Calculated properties

When Li2TeIBr5 (Cm) (+2% uniaxial deformation along [100], cell otherwise fixed) is calculated with PBEsol+D3(BJ), the energy relative to the unstrained cell is 1.338 meV/atom and the uniaxial stress, positive in tension is 0.860 GPa. When ordered W0.75Mo0.25S0.75Se1.25 (P3m1) (biaxial ε_∥ = +2%, (0001) plane) is calculated with r²SCAN+D3(BJ), the energy relative to the unstrained cell is 12.30 meV/atom and the mean in-plane stress, positive in tension is 4.894 GPa. We ran LDA on ordered CuIn0.5Al0.5SeS (P1) and found that its volume is 20 Å³ per atom. When CdZn2S2Se (R3m) is calculated with HSE06, the volume is 23 Å³ per atom.